DFT results

HfTaFe2 in P4/mmm
functional: DFT-r2SCAN
magnitude of the Fe spin magnetic moment with spin-orbit coupling: 1.39 μB

C8H11N5O4 in No. 2
functional: r2SCAN+rVV10
effective electron mass at 27° to the a* axis: 4.5 m_0
electron effective mass at 2° from [11−1]: 8.5 m_0

Ag6TeS2 in C2/c
functional: DFT-r2SCAN
E_above_hull: 29 meV/atom
cohesive energy Ec: 2.91 eV/atom
mass density: 7.08 g/cc
formation energy with SOC: -0.085 eV/atom

Y3ZnGa3Ge2 in P-62m
functional: DFT-r2SCAN
CIELAB lightness L*: 79
CIELAB a*: 0.00
color parameter b*: -4
CIELAB chroma: 4